DFT results

According to MACE-MPA-0 (machine-learned potential), LaHfAs₂ in R3̄m, rhombohedral has a softest optical mode frequency at q = 0 (negative if unstable) of 89.86 1/cm.